First-principles data

We ran revPBE+D3(BJ) on rhombohedral Hg2SbCl (R3m, #160) and found that its volume is 33.5 Å³/atom.
We ran revPBE on orthorhombic GaNaK2P2 (Ibam, #72) (under uniaxial strain of +3% in the [010] direction) (remark: doubtful) and found that its hole mass (harmonic mean over directions) is 0.581 m_e.